Calculated properties

Task: estimate the r2SCAN meta-GGA result for the rhombohedral AgScS2 (11-20) surface (space group R3m).
Answer: adsorption energy of NH3 by r2SCAN -1.27 eV